Calculated properties

WNbSiC$_3$ [P3m1, No. 156], -1.6% equibiaxial strain in (10$\bar{1}$0) by r²SCAN-L -> mean density of states in a window of roughly ±0.2 eV centred on E$_F$ 0.422 states/eV per atom, strain energy 9.249 meV atom⁻¹, average in-plane stress (tensile positive) -7.290 GPa
double perovskite strontium aluminum tantalate by PET-OMat-S (machine-learned potential) (remark: without LO-TO splitting) -> top zone-centre optical mode 834 cm⁻¹
ScGe$_2$SbSe$_4$S [Cm, No. 8] by HSE06 (remark: doubtful: the cell and its end members may not have kept one structure) -> mixing energy relative to ScGe$_2$SbSe$_5$ and ScGe$_2$SbS$_5$ in the Cm structure -0.677 meV atom⁻¹
AuPtZn$_2$Ba [I4mm, No. 107] by MACE-MPA-0 (machine-learned potential) -> formation enthalpy -0.6 eV/atom
AlGaInAs$_3$ [Imm2, No. 44] by MS2 (remark: doubtful: it includes the strain energy of another functional's geometry) -> formation enthalpy -0.4 eV/atom
Hf2PtS4Se2 [P3m1] by r²SCAN+D3(BJ) -> cell volume per atom 22 Å³/atom
Ta2WC2Si [I4mm] by r2SCAN -> ρ × λ parallel to the c axis 104.1 10⁻¹⁶ Ω m²
W$_2$P$_3$ [P$\bar{6}$m2, No. 187] by rev-vdW-DF2 -> formation enthalpy -0.4 eV/atom
chalcopyrite CuBSe2 [I-42d] by WC -> calculated E$_g$ 1.4 eV
CsCN [Pmmn] by PBEsol -> cell volume per atom 30 Å³/atom
Al$_9$MoNb$_2$ [Fmmm, No. 69] by PET-OMat-S (machine-learned potential) -> formation enthalpy -0.4 eV/atom
Cs5CuSb2 [R-3m] by r²SCAN+D3(BJ) -> cell volume per atom 43 Å³/atom
In$_4$NPAs$_2$ [Amm2, No. 38] by PET-MAD-S 1.6 (machine-learned potential) -> lowest zone-center optical phonon frequency (negative if imaginary) 47.74 cm⁻¹
V$_6$CN$_5$ [Amm2, No. 38] by HSE06 -> mean density of states in a window of roughly ±0.4 eV centred on E$_F$ 0.121 states/eV per atom
Tl$_2$PdF$_6$ [Fm$\bar{3}$m, No. 225], -0.75% [110] uniaxial strain by PBEsol -> calculated E$_g$ 1.6 eV
Si$_4$GeC$_3$ [P$\bar{4}$3m, No. 215], +0.8% equibiaxial strain in (001) by rMS-RPBEl -> cell volume per atom 13 Å³/atom
AlO [I4/mmm] by PBEsol -> cell volume per atom 13 Å³/atom
PbCo$_2$Sc [Fm$\bar{3}$m, No. 225] by LDA -> magnetic moment per atom 0.3 μB/atom
MgCuZn2 [P4/mmm] by PET-OMAD-S (machine-learned potential) -> incompressibility 79 GPa
Ag2PbSiS3Se [P1] by r2SCAN -> theoretical density 5.595 g/cm3, average nearest-neighbor distance 2.334 Å, cell length a 6.151 Å, lattice parameter b 6.207 Å, c 6.361 Å, ⟨d$_{NN}$⟩ (Pb site, 8-fold coordination) 3.289 Å
Ga$_5$In$_2$Sb$_7$ [R3m, No. 160] by PBEsol -> cell volume per atom 30 Å³/atom
cotunnite-type magnesium hydride by LDA -> calculated E$_g$ 1.6 eV
K2HfTeO6 [Fm-3m], +1.2% uniaxial strain along [001] by r²SCAN+D3(BJ) -> strain energy 2.068 meV atom⁻¹, uniaxial stress σ (positive in tension) 4.254 GPa
BeCuP [F-43m] by GW (G0W0@r²SCAN) -> calculated E$_g$ 1.1 eV